First-principles data

An iridium substitutional (Ir_C) in C [Fd-3m, cubic] (charge -1, no free-carrier scattering) was studied in PBEsol (partly with r²SCAN force constants) + T-matrix and Boltzmann transport (remark: the same calculation in r2SCAN missed its lab check on dopants that give free carriers; from a small supercell, whose images affect the defect strongly; the force constants are rough), where its phonon thermal conductivity at 300 K and a defect density of 1 × 10¹⁷ cm⁻³ equals 2270 W/(m·K), its κ_ph (T = 300 K, n_def = 1 × 10¹⁸ cm⁻³) equals 2050 W/(m·K), its phonon contribution to the thermal conductivity at 300 K with 1 × 10¹⁹ defects per cm³ equals 1240 W/(m·K) and its lattice thermal conductivity at 300 K for a defect concentration of 1 × 10²⁰ cm⁻³ equals 350 W/(m·K).
Substitutional iron on the carbon site (Fe_C) in 3C-SiC (charge +3, 3 unpaired electrons, Fe relaxed off the site, like an interstitial beside a vacancy, no free-carrier scattering) was studied in PBEsol (partly with r²SCAN force constants) + T-matrix and Boltzmann transport (remark: the same calculation in r2SCAN missed its lab check on dopants that give free carriers; the defect's scattering is probably a little low; leaves out scattering by the defect's spin or reorientation; may not be converged in the phonon mesh; rough, as it's largely extrapolated to long waves; from a small supercell, whose images affect the defect strongly), where its κ_lat(300 K) at a defect concentration of 1×10²¹ cm⁻³ equals 60.2 W/(m·K).
Within HSE06 (partly with r²SCAN force constants) + T-matrix and Boltzmann transport, substitutional tungsten on the gallium site (W_Ga) in β-Ga2O3 (octahedral Ga site, charge +2, 1 unpaired electron, no free-carrier scattering, 1e20 defects/cm³, axes b < c < a) (remark: the same calculation in r2SCAN missed its lab check on dopants that give free carriers; the defect's scattering is probably a little low; leaves out scattering by the defect's spin or reorientation) is found to have a κ_ph (∥ a, 300 K) of 10.0 W/(m·K), a phonon thermal conductivity in the b direction at 300 K of 15.5 W/(m·K) and a lattice thermal conductivity perpendicular to the ab plane at 300 K of 13.2 W/(m·K).